Simulation summary

compound, space group, system, method, result
Cd₂Sn₂SSe₂Te, Pmm2, -, MS-B86bl, density of states within about 0.2 eV of the Fermi energy 0.196 states/eV per atom
BaIrZnIn, R3m, -, r²SCAN+rVV10, density of states within about 0.2 eV of the Fermi energy 0.651 states/eV per atom; average band velocity magnitude at EF 3.631 10⁵ m/s
SrPdAl₃, I4mm, -, hybrid DFT (HSE06), density of states within about 0.2 eV of the Fermi energy 0.351 states/eV per atom
Y₂Zn, I4/mcm, -, TM, density of states within about 0.2 eV of the Fermi energy 1.730 states/eV per atom
LaAgAl6, P4/mmm, on the lattice of SrAgAl6, PBEsol+D3(BJ), density of states within about 0.2 eV of the Fermi energy 0.331 states/eV per atom
MgIr2Ga, Fm-3m, -, HSE12, density of states within about 0.2 eV of the Fermi energy 0.183 states/eV per atom; average band velocity magnitude at EF 13.29 10⁵ m/s
LaCo₂GeSi, I4mm, -, vdW-DF3-opt2, density of states within about 0.2 eV of the Fermi energy 0.803 states/eV per atom
PdCu₄, I4/m, -, WC, density of states within about 0.2 eV of the Fermi energy 0.328 states/eV per atom